Simulation summary

We ran r2SCAN+rVV10 on bilayer NaInI4O12 (remark: this method failed a lab check: normal stiffness) and found that its normal stiffness per unit area is 97.2 GPa/nm.